First-principles data

GaAl₇N₈ (Fmm2, #42), neutral aluminum-site vacancy (V_Al) (site 3 of 4), relative to the pure elements, supercell of 48 atoms by DFT-r2SCAN => ΔEf 8.76 eV
YHfN₂ (R-3m, #166), (11-20) facet, thickness t = 8.2 Å by optB88-vdW => work function φ 2.98 eV
Sc₄AuGa₃ (P4/mmm, #123), (110) facet, thickness t = 11.8 Å by DFT-r2SCAN => average nearest-neighbor distance 2.862 angstrom, height difference between the highest and lowest nuclei in the film 9.839 angstrom, minimum atomic pair distance r_min 2.753 angstrom
RuRh3Al4 (Pmmm), neutral Rh vacancy (site 2 of 2), 32-atom cell by HISS => electronic density of states near the Fermi level (within about 0.4 eV) 0.131 states/eV per atom
CaMgY2 (P4mm), neutral Y vacancy (next to 4 Ca and 8 Y), 32-atom cell by DFT-PBEsol => electronic density of states near the Fermi level (within about 0.4 eV) 1.302 states/eV per atom
InAl₅SbAs₅ (Pm, #6) by TPSS => me* 0.19 mₑ
MgMnIn₄S₈ (R3m, #160) by HISS (remark: not the ground state) => calculated maximum bandgap in the neighbourhood of the Fermi energy 1.630 eV, calculated E_LUMO − E_HOMO 1.630 eV, maximum local spin moment 4.592 Bohr magnetons
K₂PdTe₂ (Immm, #71), (100) facet, thickness t = 12.0 Å by HISS => calculated band gap 0.00 eV
Rb₂KNbO₄ (I-42m, #121) by DFT-HSE06 => calculated maximum bandgap in the neighbourhood of the Fermi energy 4.696 eV, calculated E_LUMO − E_HOMO 4.696 eV
K2HgSiTe4 (I-42m), In substituting for Hg, 1 in 4 by DFT-PBEsol => calculated maximum bandgap in the neighbourhood of the Fermi energy 0.571 eV, calculated E_LUMO − E_HOMO 0.000 eV
Sc₄Ir₂Pt (R-3m, #166), (10-11) facet, thickness t = 3.8 Å by PET-MAD-S 1.6 (machine-learned potential) => E_surf 1.59 J m-2
Mg₂Pb₃S₄Se (R-3m, #166), (11-20) facet, thickness t = 8.0 Å by DFT-HSE06 (remark: doubtful: the cells may differ in a second way, such as a distortion that only some of them made, so their differences needn't come from the stated change) => E_vac − E_VBM 5.46 eV
antimony oxysulfide (Cmc2₁, #36), (100) facet, thickness t = 7.7 Å by DFT-HSE06 (remark: doubtful: the cells may differ in a second way, such as a distortion that only some of them made, so their differences needn't come from the stated change) => calculated band gap 2.09 eV
NpH3 (P-3m1), Sr substituting for Np, 1 in 12 by optPBE-vdW => electronic density of states near the Fermi level (within about 0.4 eV) 0.801 states/eV per atom, electron spin polarization in an energy window around EF 10.42 %, net spin magnetization integrated over the cell 4.419 Bohr magnetons, maximum local spin moment 3.610 Bohr magnetons
Sc2CoIn (P4/mmm), (110) surface, 6.7 Å film by PBEsol+DMFT => maximum PM-phase persistent d-shell moment 0.557 Bohr magnetons, largest unscreened (instantaneous) d-shell local moment 1.543 Bohr magnetons, m*/m_band 1.242
CdHg₂Te₃ (I-4m2, #119), gallium dopant on a mercury site (Ga_Hg), 1 out of 10 by rev-vdW-DF2 => calculated E_LUMO − E_HOMO 0.000 eV
ScPt₅P (P4/mmm, #123), neutral scandium-site vacancy (V_Sc), supercell size: 28 atoms by optB88-vdW => electronic density of states near the Fermi level (within about 0.4 eV) 0.385 states/eV per atom
Pd₂Ni (I4/mmm, #139), (100) facet, thickness t = 5.4 Å by optB88-vdW (remark: doubtful: it includes the strain energy of another functional's geometry) => E_surf 1.96 J m-2
K₂TlPO₄ (Imm2, #44) by DFT (LDA) (remark: doubtful: it includes the strain energy of another functional's geometry) => heat of formation -2.22 eV per atom
Pb₇S₅Se₂ (P-1, #2), (110) facet, thickness t = 8.2 Å by DFT-HSE06 => E_vac − E_VBM 5.08 eV
Nb₅Cr (Cmmm, #65), (010) facet, thickness t = 13.4 Å by DFT-r2SCAN => E_surf 2.18 J m-2
Ta₂SbO₇F (Cmmm, #65) by DFT-r2SCAN => heat of formation -2.70 eV per atom
YHf5In8 (Cmmm), close pair by MS-PBEl (remark: doubtful: it includes the strain energy of another functional's geometry) => pair binding energy (negative = bound) -0.171 eV
Hg₂Zn₅Se₂Te₅ (P1, #1), neutral selenium-site vacancy (V_Se) (next to 1 Hg and 3 Zn), relative to the pure elements, supercell of 28 atoms by DFT (LDA) (remark: doubtful: it includes the strain energy of another functional's geometry) => ΔEf 2.91 eV